Computed values

crystal, case, theory, remark, highest principal static permittivity
Ba-doped rock-salt MgO (4 Ba replacing Mg in 16 formula units), "one SQS supercell relaxed to zero stress, P1 symmetry, apc ≤ bpc ≤ cpc, monodomain, fixed-strain response at T = 0 K", r²SCAN+rVV10 with PBEsol's Born charges and ε∞, "this method missed its lab check; the rock-salt cell is probably only metastable; the rock-salt cell is partly reconstructed; r2SCAN+rVV10 misses the rise in permittivity seen in real (Be,Mg)O films", 15.5